crystal & symmetry & theory & remark & result \\
\hline
Ir$_{2}$Si & #62 & r2SCAN meta-GGA & - & G 118 GPa; E 313 GPa \\
Y$_{3}$InO$_{6}$ & #148 & r2SCAN meta-GGA & - & volumetric mass density 5.48 g cm⁻³; E$_{hull}$ (compound itself excluded from the hull) 9 meV per atom; cohesive energy of the solid 6.54 eV atom⁻¹ \\
Pm$\bar{3}$m K$_{3}$OI(110)/R$\bar{3}$c Al$_{2}$O$_{3}$(01$\bar{1}$2) junction, lattice match 2 & - & r2SCAN+rVV10 with HSE06 band edges & - & VBO (film relative to the substrate) 5.56 eV; CBO (film relative to the substrate) -0.285 eV \\
I4/mmm Ba2ZrS4(110) on I-42d CuInS2(101) & - & r2SCAN+rVV10 & - & ideal work of separation 0.785 J m-2; shortest nearest-neighbor distance across the interface 2.48 Å; interfacial dipole -0.268 eV \\
P$\bar{6}$2m CaAgP(0001) on a P6$_{3}$/mmc MoTe$_{2}$(0001) substrate & - & r2SCAN+rVV10 & - & ideal work of separation 0.495 J m-2; shortest nearest-neighbor distance across the interface 3.19 Å; interfacial dipole -1.68 eV \\
Cu(111) on Ca-ended CaSnO3(010) (orthorhombic perovskite structure) & - & r2SCAN+rVV10 & - & interfacial spacing d 2.26 Å \\
Pnma Fe$_{3}$C(110) on a P$\bar{3}$m1 BaMg$_{2}$P$_{2}$(10$\bar{1}$1) substrate & - & r2SCAN+rVV10 & this method failed a lab check: work of separation & ideal work of separation 1.36 J m-2 \\
P6$_{3}$/mmc LaSeF(10$\bar{1}$0)/Pm$\bar{3}$m BaSnO$_{3}$(100) junction & - & r2SCAN+rVV10 with HSE06 band edges & - & VBO (film relative to the substrate) 0.900 eV; CBO (film relative to the substrate) 0.763 eV \\
Fm$\bar{3}$m Pb(111) on a Fm$\bar{3}$m HfO$_{2}$(111) substrate & - & r2SCAN+rVV10 & - & shortest nearest-neighbor distance across the interface 3.00 Å; interfacial dipole 0.227 eV \\
I4/mmm VNi$_{3}$(112) on a C2/c Y$_{2}$GeO$_{5}$(20$\bar{1}$) substrate & - & r2SCAN+rVV10 & this method failed a lab check: work of separation & ideal work of separation 1.88 J m-2 \\
Mg on amorphous HfO2 & - & r2SCAN meta-GGA & a learned potential made the glass & work function of the separated electrode 3.58 eV \\
Pbam Y$_{4}$C$_{5}$(010) on a Pnma NiSi(011) substrate & - & r2SCAN+rVV10 & - & ideal work of separation 3.07 J m-2; shortest nearest-neighbor distance across the interface 1.79 Å; contact potential across the interface -1.68 eV \\
P6$_{3}$mc ZnS(0001)A [4H polytype] on a P6$_{3}$mc MgTe(10$\bar{1}$0) substrate & - & r2SCAN+rVV10 & - & ideal work of separation 0.625 J m-2; shortest nearest-neighbor distance across the interface 2.39 Å; interfacial dipole -0.0427 eV \\
Fd-3m CoCr2O4(110) on C2/m Al2O3(100), fit 2 & - & r2SCAN+rVV10 with HSE06 band edges & - & VBO (film relative to the substrate) 1.20 eV; CBO (film relative to the substrate) -1.59 eV \\
Fd$\bar{3}$m ZnAl$_{2}$O$_{4}$(110) on a P4$_{2}$/mnm SnO$_{2}$(100) substrate & - & r2SCAN+rVV10 & - & ideal work of separation 2.06 J m-2; shortest nearest-neighbor distance across the interface 1.78 Å; interfacial dipole 0.0469 eV \\
Fm-3m HfN(100) on Pnma BiCuS2(001) & - & r2SCAN+rVV10 & - & shortest nearest-neighbor distance across the interface 2.24 Å; interfacial dipole -2.89 eV \\
8H-zinc(II) sulfide & - & HSE06 with spin-orbit coupling where it matters, at 300 K & - & HSE06 hole DOS mass 1.29 m₀ \\
P4/nmm BiOCl(001) on R-3m CdCl2(0001) & - & r2SCAN+rVV10 with HSE06 band edges & - & VBO (film relative to the substrate) 0.549 eV; CBO (film relative to the substrate) -0.949 eV \\
P-3m1 MgI2(0001) on R-3m RbErS2(0001) & - & r2SCAN+rVV10 with HSE06 band edges & 4f levels left out & VBO (film relative to the substrate) -3.90 eV; CBO (film relative to the substrate) -2.92 eV \\
P$\bar{3}$m1 TiTe$_{2}$(0001) on a C2/c LaNbO$_{4}$(110) substrate & - & r2SCAN+rVV10 & - & shortest nearest-neighbor distance across the interface 3.09 Å; interfacial dipole 0.360 eV \\
Im$\bar{3}$m W(100)/I4/mmm Sr$_{4}$P$_{2}$O(001) & - & r2SCAN+rVV10 with HSE06 band edges & this method failed a lab check: a barrier's change between two metals on one substrate & n-type SBH -0.0656 eV; p-type SBH 1.97 eV \\
F-43m ZnSe(110) on F-43m GaP(110) & - & r2SCAN+rVV10 & - & ideal work of separation 1.56 J m-2; shortest nearest-neighbor distance across the interface 2.30 Å; interfacial dipole -0.0756 eV \\
Fm$\bar{3}$m K$_{2}$Te(110) on a Fd$\bar{3}$m Ge(110) substrate & - & r2SCAN+rVV10 & - & ideal work of separation 0.605 J m-2; shortest nearest-neighbor distance across the interface 2.73 Å; interfacial dipole -2.20 eV \\
In0.5Al0.5As/GaAs0.5625Sb0.4375 on InP(001) & - & HSE06 + spin-orbit coupling & - & CBO (second layer relative to the first layer) -0.0877 eV; VBO (first layer relative to the second layer) -0.651 eV; computed energy gap of the first layer 1.43 eV; computed energy gap of the second layer 0.690 eV \\